- CoAl (cobalt monoaluminide) (space group Pm-3m), glide by [001] on the (110) slip plane: PBEsol on r2SCAN geometries (remark: not checked against measurements) unstable stacking-fault energy, relaxed only along the normal 1990 mJ/m²
- CuZn (space group Pm-3m), slip by [001] on (110): RPBE on r2SCAN geometries (remark: not checked against measurements) unstable stacking-fault energy, relaxed only along the normal 793 mJ/m²
- SiC (carborundum) (space group F-43m), glide on (111) with slip vector 1/6[11-2], glide-set slip: LDA on r2SCAN geometries (remark: not checked against measurements) unstable stacking-fault energy, relaxed only along the normal 3009 mJ/m², generalised stacking fault energy at complete slip, with relaxation restricted to the normal direction -0.7 mJ/m²
- Cu3Ge (tricopper germanide) (space group Pmmn), glide by [010] on the (001) slip plane, sheared between atomic layers spaced 1.48 Å, unit-cell edges in the order b < c < a: RPBE on r2SCAN geometries (remark: not checked against measurements; the true top may lie between two points) unstable stacking energy, atoms relaxed laterally as well as along the fault normal 624 mJ/m²
- GaN (space group P63mc), slip by 1/3[-1-123] on (11-22), between atomic planes 1.02 Å apart: r2SCAN (remark: not checked against measurements) unstable stacking-fault energy, relaxed only along the normal 3331 mJ/m², position of the unstable stacking fault as a fraction of the slip vector (normal relaxation only) 0.75, ideal shear strength (atoms relaxed only normal to the slip plane) 37.98 GPa
- Si (elemental silicon) (space group Fd-3m), glide on (111) with slip vector 1/6[11-2], glide-set slip next to an existing ISF, twinning path: LDA on r2SCAN geometries (remark: not checked against measurements) unstable stacking fault energy γ_usf relative to the perfect crystal, relaxed only along the fault normal 1794 mJ/m², generalized stacking fault energy (GSFE) at the end of the slip path, referenced to the perfect crystal, relaxed only normal to the fault plane 20.6 mJ/m²
- Ru (elemental ruthenium) (space group P6_3/mmc), glide on (10-10) with slip vector 1/3[-12-10], ε⊥ = +3% (tension positive), energies as enthalpies at the resulting constant normal stress: r2SCAN (remark: not checked against measurements) unstable stacking-fault energy, relaxed only along the normal 891 mJ/m², position of the unstable stacking fault as a fraction of the slip vector (normal relaxation only) 0.38, ideal shear strength (atoms relaxed only normal to the slip plane) 14.13 GPa
- RuAl (space group Pm-3m), slip by [001] on (110): r2SCAN (remark: not checked against measurements; this method probably overstates the magnetism; the true top may lie between two points) unstable stacking energy, atoms relaxed laterally as well as along the fault normal 1025 mJ/m², normalised shear displacement at the peak of the γ-line, relaxed laterally and along the normal 0.3
- NbAs (niobium monoarsenide) (space group I4_1md), glide by [100] on the (010) slip plane, interplanar spacing 1.73 Å at the slip plane: PBEsol on r2SCAN geometries (remark: not checked against measurements) unstable stacking-fault energy, relaxed only along the normal 2452 mJ/m²
- ZnS (zinc monosulfide) (space group P6_3mc), glide on (0001) with slip vector 1/3[2-1-10], on the shuffle plane: LDA on r2SCAN geometries (remark: not checked against measurements) unstable stacking energy, atoms relaxed laterally as well as along the fault normal 854 mJ/m²
- CdS (cadmium monosulfide) (space group P6_3mc), glide on (0001) with slip vector 1/3[1-100], glide set, ε∥ = +2% (biaxial, in the slip plane, tension positive): r2SCAN (remark: not checked against measurements) unstable stacking-fault energy, relaxed only along the normal 584 mJ/m², position of the unstable stacking fault as a fraction of the slip vector (normal relaxation only) 0.5, ideal shear strength (atoms relaxed only normal to the slip plane) 7.86 GPa, generalised stacking fault energy at complete slip, with relaxation restricted to the normal direction 21.5 mJ/m²
- AlN (aluminium nitride) (space group P6_3mc), glide on (0001) with slip vector 1/3[1-100], glide set, εzz = −3% with z normal to the slip plane, energies as enthalpies at the resulting constant σzz: HSE06 on r2SCAN geometries (remark: not checked against measurements) unstable stacking-fault energy, relaxed only along the normal 2812 mJ/m², generalised stacking fault energy at complete slip, with relaxation restricted to the normal direction 338 mJ/m²
- GaAs (space group F-43m), slip by 1/2[1-10] on (111), in the shuffle set, with 10×10²⁰ free holes per cm³: PBEsol on r2SCAN geometries (remark: not checked against measurements) unstable stacking-fault energy, relaxed only along the normal 1110 mJ/m²
- Os (osmium) (space group P6_3/mmc), glide on (10-10) with slip vector 1/3[-12-10], ε∥ = −2% (biaxial, in-plane, tension positive): LDA on r2SCAN geometries (remark: not checked against measurements) unstable stacking-fault energy, relaxed only along the normal 1409 mJ/m²
- InP (space group F-43m), slip by 1/2[1-10] on (111), in the shuffle set, with 2×10²⁰ free electrons per cm³: HSE06 on r2SCAN geometries (remark: not checked against measurements) unstable stacking-fault energy, relaxed only along the normal 1027 mJ/m²
- BN (space group F-43m), slip by 1/2[1-10] on (111), in the shuffle set, under 2% compressive biaxial strain in the plane: LDA on r2SCAN geometries (remark: not checked against measurements) unstable stacking energy, atoms relaxed laterally as well as along the fault normal 6838 mJ/m²
- Y (yttrium) (space group P6_3/mmc), glide on (10-10) with slip vector 1/3[-12-10]: r2SCAN (remark: not checked against measurements) unstable stacking-fault energy, relaxed only along the normal 169 mJ/m², position of the unstable stacking fault as a fraction of the slip vector (normal relaxation only) 0.4, ideal shear strength (atoms relaxed only normal to the slip plane) 2.12 GPa
- HfN (hafnium(III) nitride) (space group Fm-3m), glide on (111) with slip vector 1/2[1-10]: PBEsol on r2SCAN geometries (remark: not checked against measurements) unstable stacking-fault energy, relaxed only along the normal 2224 mJ/m²
- HfSi2 (hafnium disilicide) (space group Cmcm), glide by [10-1] on the (010) slip plane, glide-plane interlayer distance 1.55 Å, c the shortest and b the longest cell axis: RPBE on r2SCAN geometries (remark: not checked against measurements) unstable stacking energy, atoms relaxed laterally as well as along the fault normal 1253 mJ/m²
- Mo (molybdenum) (space group Im-3m), glide on (110) with slip vector 1/2[1-11]: PBEsol on r2SCAN geometries (remark: not checked against measurements) unstable stacking-fault energy, relaxed only along the normal 1489 mJ/m²
- TiSi2 (titanium disilicide) (space group P6_222), glide by [0001] on the (01-10) slip plane, interplanar spacing 0.66 Å at the slip plane: LDA on r2SCAN geometries (remark: not checked against measurements) unstable stacking-fault energy, relaxed only along the normal 2795 mJ/m²
- AlSb (aluminium antimonide) (space group F-43m), glide on (111) with slip vector 1/6[11-2], slip between the narrowly spaced planes (glide set), 2×10²⁰ valence-band holes per cubic centimetre: HSE06 on r2SCAN geometries (remark: not checked against measurements) unstable stacking-fault energy, relaxed only along the normal 1052 mJ/m², generalised stacking fault energy at complete slip, with relaxation restricted to the normal direction 24.7 mJ/m²
- RuTi (space group Pm-3m), glide on (110) with slip vector 1/2[1-11]: r2SCAN (remark: not checked against measurements) unstable stacking energy, atoms relaxed laterally as well as along the fault normal 1713 mJ/m², normalised shear displacement at the peak of the γ-line, relaxed laterally and along the normal 0.5
- PbSe (lead monoselenide) (space group Fm-3m), glide on (111) with slip vector 1/6[-1-12]: r2SCAN (remark: not checked against measurements; the crystal is soft or unstable, so it depends on the cell's height) unstable stacking-fault energy, relaxed only along the normal 295 mJ/m², position of the unstable stacking fault as a fraction of the slip vector (normal relaxation only) 0.76, ideal shear strength (atoms relaxed only normal to the slip plane) 2.66 GPa, generalised stacking fault energy at complete slip, with relaxation restricted to the normal direction 281 mJ/m²